DFT results

According to PBEsol ΔSCF on r2SCAN+rVV10 geometries, a C atom (bonded to 3 H and Si; one of 3 alike) of intact adsorbed SiMe3Cl on amorphous InGaZnO4 with 6.9 OH per nm² (coverage 0.86 per nm²) (remark: its lab check passed, but had no case like this; one small patch, and a learned potential made the glass; the surface is metastable, as it has a lower form; partly dissociated, with a bond stretched by over 18%; at best metastable, as a reacted form is lower) has a core-level C 1s binding energy (from the vacuum level of the adsorbate-free surface, calibrated to one measured line) of 288.71 eV.

According to r2SCAN ΔSCF on r2SCAN+rVV10 geometries, a C atom (in C3NiO3; bonded to O and Ni, and to Ni of the surface; one of 2 alike) of reacted Ni(CO)4 (split into C3NiO3 (on Al and Ni) and CO (on Ni)) on NiAl(110) (clean surface) (adsorbate coverage of 1.08 per nm²) (remark: its lab check passed, but had no case like this; other products may be lower) has a core-level C 1s binding energy (from the Fermi level, calibrated to one measured line) of 285.82 eV.